Computed values

formula & space group & case & theory & remark & result \\
\hline
β-gallia & C2/m & F interstitial defect & hybrid DFT (HSE06) & a lower state may be missing; this method missed its lab check & lowest value of q among the stable charge states -1 e \\
Cu2O(100) slab with 5.6 bridge-bonded OH per nm² (native Cu oxide model) & - & tricarbonyl(trimethylenemethane)ruthenium adsorbed on a full inhibitor layer of 3-hexyne (bound by hexyne + H* → C6H11*; 2.8 per nm²), in-plane cell area 1.43 nm², pressure of the gas 10 Pa & transition-state theory on rev-vdW-DF2//r²SCAN+rVV10 & not checked against measurements; with estimated vibrations & log10(equilibrium coverage) of the molecularly adsorbed species at 250 °C, as a fraction of sites and with reactions neglected -10.5 \\
single Ge-for-Si substitution 3.3 Å under the mixed Ni–Si termination of NiSi(010) & - & indexed with b < a < c & RPBE on rescaled rev-vdW-DF2 geometries & the same calculation in rev-vdW-DF2 missed its lab check on pure metals & Ge_Si defect formation energy with chemical potentials from solid Ge and solid Si 0.50 eV; energy of the impurity at this site relative to the same kind of site 5.0 Å deep (negative means more stable here) -0.02 eV \\
gaseous BiMe2⁺ & - & singlet, cation of: dimethylbismuth & ωB97X-D3(BJ) & - & bismuth–carbon distance (centre to ligand) 2.190 Å; ∠C–Bi–C 94 ° \\
hydroxylated monoclinic HfO2(-111), with 2.3 terminal OH and 2.3 bridging OH per nm² & - & O atom (bonded to C and Hf, and to Hf of the surface; one of 2 alike) of intact adsorbed Hf(OMe)4, coverage 0.76 per nm² & HSE06 ΔSCF on r²SCAN+rVV10 geometries & its lab check passed, but had no case like this; a bond of the surface opens & O 1s BE (vs. E_vac of the adsorbate-free surface, one-point calibration to experiment) 536.50 eV; O 1s CLS relative to the substrate component 1.30 eV \\
reaction C2H4* → 2 CH2* on Sc/Si-terminated ScSi(010) (axes c < a < b) & - & - & harmonic transition-state theory on rev-vdW-DF2 & this method missed its lab check on barriers; the program warned about an electronic state & decadic logarithm of the forward rate coefficient in s⁻¹ at 200 °C -6.2; decadic logarithm of the forward rate coefficient in s⁻¹ at 300 °C -2.8; decadic logarithm of the forward rate coefficient in s⁻¹ at 400 °C -0.4; log10 of the reverse reaction rate per site in s⁻¹ at unit coverages and 300 °C 3.0; log₁₀ of the surface reaction probability per collision from the gas phase at 300 °C -10.9 \\
reaction AlH(Me-amd)* → Al(Me-amd)* + H* on Ir(111) & - & Me-amd: N,N'-dimethylacetamidinate & harmonic transition-state theory on rev-vdW-DF2 & this method missed its lab check on barriers; a bond is so stretched that an adsorbate may be little more than its pieces & decadic logarithm of the forward rate coefficient in s⁻¹ at 200 °C 11.9; decadic logarithm of the forward rate coefficient in s⁻¹ at 300 °C 12.1; decadic logarithm of the forward rate coefficient in s⁻¹ at 400 °C 12.3 \\
rhombohedral lanthanum aluminum oxide & R-3c & La-site Sn & r²SCAN with HSE06 band edges & this method missed its lab check & highest stable charge state 1 e; lowest value of q among the stable charge states -1 e \\